Calculated properties

PBEsol ΔSCF on r²SCAN+rVV10 geometries predicts that a C atom (in a molecule with no bond to the surface; bonded to 3 H and N; one of 6 alike) of intact adsorbed HfCp(NMe2)3 on a-SiO$_2$ with CH$_3$ bonded to surface Si at 4.1 groups/nm² (adsorbate coverage of 0.69 per nm²) (remark: not checked against measurements; one small patch, and a learned potential made the glass) has a core-level C 1s binding-energy shift (relative to C bonded to 3 H and N in gaseous HfCp(NMe2)3) of -0.90 eV.